Calculated properties

| Formula | Symmetry | Method | Remark | Energy of mixing from LaZrSi and LaTiSi in the P4/nmm structure [meV/atom] |
|---|---|---|---|---|
| ordered LaZr$_{0.5}$Ti$_{0.5}$Si | P$\bar{4}$m2 | HSE | doubtful: it includes the strain energy of another functional's geometry | 5.192 |